1. non-crystalline In–Ga–Zn oxide with [In]:[Ga]:[Zn] = 1:2:1, O atom (bonded to 2 Ga and 1 Zn; 3.23 Å from the defect) at an O vacancy holding two H (charge +2; as one H on metal and a hydroxyl; the missing O was bonded to 2 Ga and 1 Zn; nearest metals Ga at 1.6 Å, Zn at 2.7 Å, Ga at 2.8 Å, Ga at 2.8 Å and Ga at 3.1 Å): LAK on r2SCAN geometries (remark: such values missed their lab check; a learned potential made the glass) NQCC C_Q for ¹⁷O 5.13 MHz
2. non-crystalline In–Ga–Zn oxide with [In]:[Ga]:[Zn] = 3:2:1, O atom (bonded to 2 Ga and 1 Zn; 3.63 Å from the defect) at interstitial H (charge -1; as a hydroxyl; nearest metals Zn at 2.4 Å, Ga at 2.4 Å, Ga at 2.5 Å, Ga at 2.7 Å and In at 2.9 Å): HSE06 on r2SCAN geometries (remark: such values missed their lab check; a learned potential made the glass; metals trap two of the electrons, and in HSE06 such forms are almost never as stable as charge +1; includes a lasting rearrangement of the glass) NQCC C_Q for ¹⁷O 5.34 MHz
3. non-crystalline In–Ga–Zn oxide with [In]:[Ga]:[Zn] = 5:1:6, O atom (bonded to 1 In, 1 Ga and 1 Zn; 2.81 Å from the defect) at an O vacancy holding two H (charge 0; as two H on metals; the missing O was bonded to 4 Zn; nearest metals Zn at 1.9 Å, Zn at 1.9 Å, Zn at 1.9 Å, Zn at 2.2 Å and Ga at 3.5 Å): LAK on r2SCAN geometries (remark: such values missed their lab check; a learned potential made the glass) NQCC C_Q for ¹⁷O 4.66 MHz
4. amorphous Ga-Zn oxide (Ga:Zn = 1:1), O atom (bonded to 2 Ga and 1 Zn; 2.37 Å from the defect) at an O vacancy (charge +2; the missing O was bonded to 2 Ga and 1 Zn; nearest metals Ga at 1.8 Å, Zn at 2.5 Å, Ga at 2.6 Å, Ga at 2.7 Å and Ga at 3.4 Å): r²SCAN (remark: such values missed their lab check; a learned potential made the glass; includes a lasting rearrangement of the glass) NQCC C_Q for ¹⁷O 5.04 MHz, quadrupole asymmetry parameter η 0.80
5. amorphous InGaZnO4 (cooled at 3 K/ps), O atom (bonded to 1 In, 1 Ga and 1 Zn; 3.31 Å from the defect) at an O vacancy with one H 2.1 Å away (charge -1; as H on metal; the missing O was bonded to 2 In, 1 Ga and 1 Zn; the metals nearest to the vacant site are In at 1.3 Å, In at 2.1 Å, Ga at 2.3 Å, Zn at 2.7 Å and Ga at 3.4 Å): LAK on r2SCAN geometries (remark: such values missed their lab check; a learned potential made the glass; metals trap two of the electrons, and in HSE06 such forms are almost never as stable as charge +1) NQCC C_Q for ¹⁷O 4.02 MHz
6. a-InGaO (In:Ga = 1:1), O atom (bonded to 1 In and 2 Ga; 2.53 Å from the defect) at an O vacancy holding one H (charge +1; as H on metal; the missing O was bonded to 1 In and 2 Ga; nearest metals Ga at 1.9 Å, In at 2.2 Å, Ga at 2.4 Å, Ga at 2.9 Å and Ga at 3.5 Å): HSE06 on r2SCAN geometries (remark: such values missed their lab check; a learned potential made the glass) NQCC C_Q for ¹⁷O 6.52 MHz
7. a-GaZnO (Ga:Zn = 5:1), O atom (bonded to 3 Ga; 3.93 Å from the defect) at interstitial H (charge +1; as a hydroxyl; nearest metals Ga at 2.4 Å, Ga at 2.4 Å, Ga at 2.8 Å, Zn at 2.9 Å and Ga at 3.0 Å): LAK on r2SCAN geometries (remark: such values missed their lab check; a learned potential made the glass) NQCC C_Q for ¹⁷O 5.75 MHz
8. amorphous In-Zn oxide (In:Zn = 2:1), O atom (bonded to 3 In and 1 Zn at 2.09 to 2.20 Å), defect-free, quenched sample 3: r2SCAN with semicore states (remark: such values missed their lab check; a learned potential made the glass) NQCC C_Q for ¹⁷O 3.35 MHz
9. a-GaZnO (Ga:Zn = 2:1), O atom (bonded to 2 Ga and 1 Zn at 1.83 to 1.95 Å) (the 2nd highest in coupling of 4 such), defect-free, quenched sample 6: LAK on r2SCAN geometries (remark: such values missed their lab check; a learned potential made the glass) NQCC C_Q for ¹⁷O 5.06 MHz
10. amorphous In-Zn oxide (In:Zn = 5:1), O atom (bonded to 2 In and 2 Zn; 3.02 Å from the defect) at interstitial H (charge +1; as a hydroxyl; nearest metals Zn at 2.5 Å, Zn at 2.5 Å, In at 2.7 Å, In at 2.7 Å and In at 2.8 Å): LAK on r2SCAN geometries (remark: such values missed their lab check; a learned potential made the glass; the sign means little, as η is near 1) NQCC C_Q for ¹⁷O -1.75 MHz
11. non-crystalline In–Ga–Zn oxide with [In]:[Ga]:[Zn] = 1:3:2, O atom (bonded to 2 Ga and 1 Zn; 2.80 Å from the defect) at interstitial H (charge +1; as a hydroxyl; nearest metals Ga at 2.3 Å, Zn at 2.4 Å, Zn at 2.4 Å, Ga at 2.7 Å and Zn at 2.7 Å): r²SCAN (remark: such values missed their lab check; a learned potential made the glass) NQCC C_Q for ¹⁷O 6.35 MHz, quadrupole asymmetry parameter η 0.64
12. a-InGaO (In:Ga = 1:5), O atom (bonded to 1 In and 2 Ga; to 2 In and 1 Ga without the defect; 3.46 Å from the defect) at interstitial H (charge -1; as a hydroxyl; nearest metals Ga at 2.4 Å, In at 2.6 Å, Ga at 2.6 Å, Ga at 2.9 Å and In at 3.2 Å): r²SCAN (remark: such values missed their lab check; a learned potential made the glass; metals trap two of the electrons, and in HSE06 such forms are almost never as stable as charge +1; includes a lasting rearrangement of the glass) NQCC C_Q for ¹⁷O 3.61 MHz, quadrupole asymmetry parameter η 0.38
13. a-InGaO (In:Ga = 1:2), O atom (bonded to 4 Ga; 3.28 Å from the defect) at interstitial H (charge -1; as a hydroxyl; nearest metals Ga at 2.4 Å, Ga at 2.4 Å, Ga at 2.5 Å, In at 2.6 Å and Ga at 3.1 Å): HSE06 on r2SCAN geometries (remark: such values missed their lab check; a learned potential made the glass; metals trap two of the electrons, and in HSE06 such forms are almost never as stable as charge +1; includes a lasting rearrangement of the glass) NQCC C_Q for ¹⁷O -3.08 MHz
14. a-InZnO (In:Zn = 1:2), O atom (bonded to 2 In and 2 Zn at 1.95 to 2.16 Å), defect-free, quenched sample 5: LAK on r2SCAN geometries (remark: such values missed their lab check; a learned potential made the glass) NQCC C_Q for ¹⁷O 2.19 MHz
15. non-crystalline In–Ga–Zn oxide with [In]:[Ga]:[Zn] = 3:1:1, O atom (bonded to 2 In, 1 Ga and 1 Zn; 3.18 Å from the defect) at interstitial H (charge -1; as H on metal; nearest metals In at 1.9 Å, In at 1.9 Å, Ga at 3.2 Å, Ga at 3.3 Å and Ga at 3.3 Å): HSE06 on r2SCAN geometries (remark: such values missed their lab check; a learned potential made the glass; usually not the lowest form at this charge) NQCC C_Q for ¹⁷O 2.74 MHz
16. non-crystalline In–Ga–Zn oxide with [In]:[Ga]:[Zn] = 1:1:2, O atom (bonded to 2 In and 2 Zn; 2.81 Å from the defect) at an O vacancy with one H 2.4 Å away (charge -1; as H on metal; the missing O was bonded to 1 In, 1 Ga and 2 Zn; the metals nearest to the vacant site are Zn at 1.5 Å, Zn at 1.6 Å, In at 2.0 Å, Ga at 3.0 Å and Ga at 3.6 Å): LAK on r2SCAN geometries (remark: such values missed their lab check; a learned potential made the glass; it may ionize in a larger cell; metals trap two of the electrons, and in HSE06 such forms are almost never as stable as charge +1; includes a lasting rearrangement of the glass) NQCC C_Q for ¹⁷O 2.24 MHz
17. amorphous In-Ga-Zn oxide (In:Ga:Zn = 1:1:4), O atom (bonded to 2 In and 2 Zn at 2.00 to 2.20 Å), defect-free, quenched sample 6: LAK on r2SCAN geometries (remark: such values missed their lab check; a learned potential made the glass) NQCC C_Q for ¹⁷O 2.25 MHz
18. non-crystalline In–Ga–Zn oxide with [In]:[Ga]:[Zn] = 1:3:6, O atom (bonded to 2 In and 1 Zn; to 3 In and 1 Zn without the defect; 2.87 Å from the defect) at an O vacancy (charge +2; the missing O was bonded to 1 In and 3 Zn; nearest metals Zn at 2.0 Å, Zn at 2.0 Å, In at 2.4 Å, Zn at 2.5 Å and Zn at 2.9 Å): HSE06 on r2SCAN geometries (remark: such values missed their lab check; a learned potential made the glass) NQCC C_Q for ¹⁷O 5.10 MHz
19. amorphous In-Ga-Zn oxide (In:Ga:Zn = 1:4:1), O atom (bonded to 1 In and 2 Ga; 3.30 Å from the defect) at interstitial H (charge -1; as H on metal; nearest metals Zn at 1.7 Å, Zn at 1.7 Å, Ga at 2.6 Å, Ga at 3.1 Å and In at 3.3 Å): HSE06 on r2SCAN geometries (remark: such values missed their lab check; a learned potential made the glass; usually not the lowest form at this charge) NQCC C_Q for ¹⁷O 6.09 MHz
20. non-crystalline In–Ga–Zn oxide with [In]:[Ga]:[Zn] = 10:1:1, O atom (bonded to 2 In and 1 Ga; 3.57 Å from the defect) at interstitial H (charge +1; as a hydroxyl; nearest metals In at 2.8 Å, Zn at 2.8 Å, In at 2.9 Å, Ga at 3.4 Å and In at 3.7 Å): LAK on r2SCAN geometries (remark: such values missed their lab check; a learned potential made the glass; includes a lasting rearrangement of the glass) NQCC C_Q for ¹⁷O 5.09 MHz
21. a-InZnO (In:Zn = 1:3), O atom (bonded to 3 In and 1 Zn at 2.05 to 2.23 Å), defect-free, quenched sample 6: r2SCAN with semicore states (remark: such values missed their lab check; a learned potential made the glass) NQCC C_Q for ¹⁷O 3.62 MHz
22. amorphous In-Ga oxide (In:Ga = 2:1), O atom (bonded to 4 In and 1 Ga at 1.95 to 2.56 Å), defect-free, quenched sample 8: r2SCAN with semicore states (remark: such values missed their lab check; a learned potential made the glass) NQCC C_Q for ¹⁷O 1.73 MHz
23. non-crystalline In–Ga–Zn oxide with [In]:[Ga]:[Zn] = 4:1:1, O atom (bonded to 3 In and 1 Zn; 3.46 Å from the defect) at an O vacancy with one H 3.6 Å away (charge -1; as H on metal; the missing O was bonded to 2 In, 1 Ga and 1 Zn; the metals nearest to the vacant site are Zn at 1.8 Å, In at 1.8 Å, Zn at 2.5 Å, In at 2.7 Å and In at 3.5 Å): LAK on r2SCAN geometries (remark: such values missed their lab check; a learned potential made the glass; it may ionize in a larger cell; metals trap two of the electrons, and in HSE06 such forms are almost never as stable as charge +1) NQCC C_Q for ¹⁷O 2.38 MHz
24. amorphous Ga-Zn oxide (Ga:Zn = 1:5), O atom (bonded to 4 Zn; 2.90 Å from the defect) at an O vacancy holding one H (charge -1; as H on metal; the missing O was bonded to 1 Ga and 3 Zn; nearest metals Ga at 1.7 Å, Zn at 1.8 Å, Zn at 2.3 Å, Zn at 2.6 Å and Zn at 3.1 Å): HSE06 on r2SCAN geometries (remark: such values missed their lab check; a learned potential made the glass; it may ionize in a larger cell; metals trap two of the electrons, and in HSE06 such forms are almost never as stable as charge +1) NQCC C_Q for ¹⁷O -1.88 MHz
25. amorphous Ga2O3, O atom (bonded to 3 Ga; 3.70 Å from the defect) at an O vacancy (charge +2; the missing O was bonded to 3 Ga; nearest metals Ga at 1.9 Å, Ga at 2.1 Å, Ga at 2.4 Å, Ga at 3.5 Å and Ga at 3.5 Å): r²SCAN (remark: such values missed their lab check; a learned potential made the glass) NQCC C_Q for ¹⁷O 5.69 MHz, quadrupole asymmetry parameter η 0.47
26. amorphous Ga-Zn oxide (Ga:Zn = 1:2), O atom (bonded to 1 Ga and 3 Zn; 3.88 Å from the defect) at interstitial H (charge -1; as H on metal; nearest metals Zn at 1.7 Å, Zn at 1.8 Å, Zn at 1.9 Å, Zn at 2.6 Å and Zn at 3.3 Å): r²SCAN (remark: such values missed their lab check; a learned potential made the glass; usually not the lowest form at this charge) NQCC C_Q for ¹⁷O -2.63 MHz, quadrupole asymmetry parameter η 0.48
27. amorphous In-Ga-Zn oxide (In:Ga:Zn = 2:3:1), O atom (bonded to 1 In, 1 Ga and 1 Zn; 2.79 Å from the defect) at an O vacancy holding one H (charge +1; as H on metal; the missing O was bonded to 3 In; nearest metals In at 2.0 Å, In at 2.1 Å, In at 2.4 Å, Ga at 3.1 Å and Zn at 3.3 Å): r²SCAN (remark: such values missed their lab check; a learned potential made the glass) NQCC C_Q for ¹⁷O 5.30 MHz, quadrupole asymmetry parameter η 0.41
28. amorphous In-Zn oxide (In:Zn = 1:5), O atom (bonded to 1 In and 2 Zn; 3.70 Å from the defect) at interstitial H (charge +1; as a hydroxyl; nearest metals Zn at 2.3 Å, Zn at 2.4 Å, Zn at 2.5 Å, Zn at 2.5 Å and Zn at 2.8 Å): LAK on r2SCAN geometries (remark: such values missed their lab check; a learned potential made the glass) NQCC C_Q for ¹⁷O 3.12 MHz
29. a-InZnO (In:Zn = 1:1), O atom (bonded to 2 In and 2 Zn at 1.97 to 2.20 Å), defect-free, quenched sample 7: r2SCAN with semicore states (remark: such values missed their lab check; a learned potential made the glass) NQCC C_Q for ¹⁷O -2.10 MHz